First-principles data

AgPtPd2 (P4/mmm, #123) was studied in EAM (force field), where its elastic stiffness constant C44 equals 76.99 GPa, its Poisson's ratio from the Hill-averaged bulk and shear moduli equals 0.366, its polycrystalline longitudinal sound velocity equals 4.222 km/s, its transverse acoustic velocity vT in polycrystalline form equals 1.938 km/s and its θD^el equals 263.6 K.
Within r2SCAN+rVV10, PtPbS2Se (C2/m) (remark: without LO-TO splitting) is found to have a top zone-centre optical mode of 358 1/cm.
RbK2LaI6 (R3, #146) was studied in MACE-MPA-0 (machine-learned potential), where its shear modulus (VRH average) equals 2.48 GPa, its VRH Young's modulus equals 6.81 GPa, its elastic stiffness constant C11 equals 13.52 GPa, its elastic stiffness constant C12 equals 9.94 GPa, its elastic stiffness constant C13 equals 6.90 GPa and its elastic stiffness constant C33 equals 9.63 GPa.
ZrPt2S5Se (Cm) was studied in HSE06 (remark: doubtful), where its CBM effective mass equals 0.69 m₀.
Within LDA, rock-salt BaSe is found to have a calculated band gap of 1.86 eV. When it is measured, the band gap is 3.7 eV.
Within PET-OMAD-S (machine-learned potential), AgAlGeO4 (I-4, #82) is found to have a volume per atom of 14.2 Å3/atom.
Within PBEsol, WB2 (R-3m, #166) (remark: without LO-TO splitting) is found to have a top zone-centre optical mode of 757 1/cm.
PtTeCl2 (P21/m, #11) was studied in rVV10 (remark: without LO-TO splitting), where its top zone-centre optical mode equals 261 1/cm.
Within r2SCAN+SOC, ordered Y3Sn0.5Ge0.5C (Fm-3m, #225) is found to have a volume per atom of 22.8 Å3/atom.
Within r²SCAN, Rb2PdF6 (P-3m1, #164) is found to have a D_calc of 4.491 g/cm3, an average distance from each atom to its closest neighbor of 2.153 Å, a lattice constant a of 5.903 Å, a c lattice constant of 4.796 Å and an average nearest-neighbor distance at the 12-coordinate Rb site of 2.986 Å.
Within DD-RSH-CAM, LiBeAs (P63mc, #186) is found to have a calculated band gap of 1.89 eV.
Within r²SCAN, CsTaF6 (Fm-3m, #225) is found to have a volume per atom of 29.9 Å3/atom.
Within PBEsol, Sn3Ge2C (I-4m2) is found to have a near-Fermi-level density of states (DOS, window half-width ≈ 0.2 eV) of 0.167 states/eV per atom.
Within MACE-MPA-0 (machine-learned potential), BeHgZnTe3 (Imm2, #44) is found to have a heat of formation of -0.31 eV/atom.
Y2In2AlN5 (R-3m, #166) was studied in r²SCAN, where its volume per atom equals 12.5 Å3/atom.
Within HSE06, Sc2Se3 (R-3c, #167) (remark: without LO-TO splitting) is found to have a top zone-centre optical mode of 298 1/cm.